(20-1)-oriented monoclinic CeSm2Ru2 surface (space group C2/c, monoclinic) / DFT (r2SCAN) / workfunction 3.08 eV
(31-1)-oriented monoclinic W2Al4Si surface (space group P2/m, monoclinic) / DFT (r2SCAN) / workfunction 4.57 eV
(0001)-oriented hexagonal Ca5P3 surface (space group P63/mcm, hexagonal) / r2SCAN+rVV10 / workfunction 1.69 eV
NaCaNi2Ti8N12 (space group C2/m), (100) surface / DFT (r2SCAN) / workfunction 4.24 eV
(111)-oriented tetragonal Ti4Cr2InSn surface (space group P-4m2, tetragonal) / DFT (r2SCAN) / workfunction 3.93 eV
(021)-oriented orthorhombic Fe3CoAl4 surface (space group Cmmm, orthorhombic) / DFT (r2SCAN) / workfunction 4.57 eV
VCr2P3 (space group P63/mcm), (10-10) surface / DFT (r2SCAN) / workfunction 4.86 eV
CaIn2Sb2 (space group R-3m), (10-11) surface / r2SCAN+rVV10 / workfunction 3.94 eV
(001)-oriented monoclinic BaB3C2N surface (space group C2, monoclinic) / DFT (r2SCAN) / workfunction 2.07 eV
(11-20)-oriented rhombohedral Pm3Sc3Tl2C2 surface (space group R-3m, rhombohedral) / DFT (r2SCAN) / workfunction 2.33 eV
Fe9Si (space group I41/a), (211) surface / DFT (r2SCAN) / workfunction 3.82 eV
Li3In3Sn5 (space group P63mc), (21-30) surface / r2SCAN+rVV10 / workfunction 4.34 eV